Simulation summary

compound, space group, theory, bulk modulus [GPa]
BaMgTiSe4, P4/nbm, PBEsol, 27
Sr2Ni2Ru2SiGe3, C2, PET-OMat-S (machine-learned potential), 76
Ba2H2BrCl3, Pm, PBEsol, 32
MgSc2GeN4, I-42m, PBEsol, 146
NaAsS2, C2/c, N12, 24
CdPbPAs, R3m, PET-OMAD-S (machine-learned potential), 47
TaTiN2, P-62m, PBEsol, 319
Al4PtNi, Cmmm, PBEsol, 132
Li2ZnSnSe2Te2, C2, PET-OMat-S (machine-learned potential), 30
In4Ge2TeS, I-4, MACE-MPA-0 (machine-learned potential), 43
AlTaGe, P4/nmm, PET-OMAD-S (machine-learned potential), 127
MgZn3S2Te2, Amm2, PBEsol+D3(BJ), 61
In2GaPAs2, P3m1, PET-OMat-S (machine-learned potential), 53
AgAu, Pmma, PET-OMAD-S (machine-learned potential), 135
Mg2RhAlIn2, C2/m, PET-MAD-S 1.6 (machine-learned potential), 84
CaAg5, P6/mmm, PET-OMAD-S (machine-learned potential), 79